First-principles data

Within r2SCAN+rVV10, TlCdCl<sub>3</sub> (Pnma) is found to have a hole effective mass along a of 0.96 mₑ, a hole effective mass along [010] of 1.1 mₑ and a hole effective mass along [001] of 7.8 mₑ.

Within r2SCAN+U, MnV<sub>4</sub>O<sub>12</sub> (P1) is found to have a hole effective mass at 5° from [1−10] of 7.4 mₑ and a hole effective mass at 3° from [110] of 9.7 mₑ.